1. α-cristobalite SiO2(101) surface with 4.9 single silanol groups per nm², Cl atom (in C3H9ClSbSiTe; bonded to Sb) of the adsorbed product of the step O-SbCl2* + Te(SiMe3)2 → O-SbCl(Te(SiMe3))* + SiMe3Cl (earlier: SbCl3 binds at O-H and loses Cl as HCl), θ = 0.61 nm⁻²: r²SCAN+rVV10 (remark: the product may have lower forms) internuclear distance of the chlorine-antimony bond 2.39 Å, height relative to the topmost heavy atom of the surface before adsorption 2.3 Å